Calculated properties

orthorhombic TiSi2 [Fddd], freestanding 1.7-nm-thick (001)-oriented thin film, with a the shortest axis and c the longest, 8 atomic layers, with 5.1 F atoms/nm² adsorbed in an ordered layer on the top face by PBEsol on rescaled r2SCAN geometries (remark: not checked against measurements) -> surface binding energy per adsorbed F atom with respect to ½ F2 (negative if favourable, not ZPE-corrected) -4.44 eV
cubic Rh [Fm-3m], freestanding 1.76-nm-thick (111)-oriented thin film, 8 atomic layers, with 8 F atoms/nm² adsorbed in an ordered layer on the top face by DFT (r2SCAN) (remark: not checked against measurements; for the clean film: the relaxation wasn't fully converged; for the clean film: magnetic here, unlike the bulk, perhaps spuriously) -> surface binding energy per adsorbed F atom with respect to ½ F2 (negative if favourable, not ZPE-corrected) -2.64 eV
NbAs [I41md], free-standing 1.77 nm thick (001) film, 12 atomic layers, unlike faces with the top one Nb-terminated, with 8.3 F atoms/nm² adsorbed in an ordered layer on the top face by RPBE on rescaled r2SCAN geometries (remark: not checked against measurements) -> surface binding energy per adsorbed F atom with respect to ½ F2 (negative if favourable, not ZPE-corrected) -4.22 eV
Mo [Im-3m], free-standing 0.63 nm thick (100) film, 4 atomic layers, with 10.1 F atoms/nm² adsorbed in an ordered layer on the top face by DFT (r2SCAN) (remark: not checked against measurements; for the clean film: magnetic here, unlike the bulk, perhaps spuriously) -> surface binding energy per adsorbed F atom with respect to ½ F2 (negative if favourable, not ZPE-corrected) -4.55 eV
Cu [Fm-3m], free-standing 1.86 nm thick (111) film, 9 atomic layers, with 9 F atoms/nm² adsorbed in an ordered layer on the top face by RPBE on rescaled r2SCAN geometries (remark: not checked against measurements) -> surface binding energy per adsorbed F atom with respect to ½ F2 (negative if favourable, not ZPE-corrected) -2.44 eV
cubic Ir [Fm-3m], freestanding 0.77-nm-thick (100)-oriented thin film, 4 atomic layers, with 6.7 F atoms/nm² adsorbed in an ordered layer on the top face by PBEsol on rescaled r2SCAN geometries (remark: not checked against measurements) -> surface binding energy per adsorbed F atom with respect to ½ F2 (negative if favourable, not ZPE-corrected) -2.72 eV
MoP [P-6m2], free-standing 0.8 nm thick (0001) film, 5 atomic layers, both faces Mo-terminated, with 5.5 F atoms/nm² adsorbed in an ordered layer on the top face by DFT (r2SCAN) (remark: not checked against measurements; for the clean film: magnetic here, unlike the bulk, perhaps spuriously) -> surface binding energy per adsorbed F atom with respect to ½ F2 (negative if favourable, not ZPE-corrected) -4.33 eV
cubic CoSi2 [Fm-3m], freestanding 1.23-nm-thick (111)-oriented thin film, 12 atomic layers, both faces Si-terminated and cut 0.77 Å above the next Co layer, with 8.2 F atoms/nm² adsorbed in an ordered layer on the top face by RPBE on rescaled r2SCAN geometries (remark: not checked against measurements) -> surface binding energy per adsorbed F atom with respect to ½ F2 (negative if favourable, not ZPE-corrected) -3.73 eV
cubic Al [Fm-3m], freestanding 0.69-nm-thick (111)-oriented thin film, 3 atomic layers, with 7.3 F atoms/nm² adsorbed in an ordered layer on the top face by RPBE on rescaled r2SCAN geometries (remark: not checked against measurements; partly reconstructed from the ideal cut) -> surface binding energy per adsorbed F atom with respect to ½ F2 (negative if favourable, not ZPE-corrected) -3.84 eV
cubic Al3Sc [Pm-3m], freestanding 0.72-nm-thick (110)-oriented thin film, 5 atomic layers, both faces Al-terminated, with 4.2 F atoms/nm² adsorbed in an ordered layer on the top face by RPBE on rescaled r2SCAN geometries (remark: not checked against measurements) -> surface binding energy per adsorbed F atom with respect to ½ F2 (negative if favourable, not ZPE-corrected) -4.34 eV
cubic TiN [Fm-3m], freestanding 0.64-nm-thick (100)-oriented thin film, 3 atomic layers, with 5.6 F atoms/nm² adsorbed in an ordered layer on the top face by DFT (r2SCAN) (remark: not checked against measurements) -> surface binding energy per adsorbed F atom with respect to ½ F2 (negative if favourable, not ZPE-corrected) -4.41 eV
Ru [P63/mmc], free-standing 0.7 nm thick (10-10) film, 6 atomic layers, both faces Ru-terminated and cut 0.78 Å above the next layer, with 8.7 F atoms/nm² adsorbed in an ordered layer on the top face by PBEsol on rescaled r2SCAN geometries (remark: not checked against measurements) -> surface binding energy per adsorbed F atom with respect to ½ F2 (negative if favourable, not ZPE-corrected) -3.02 eV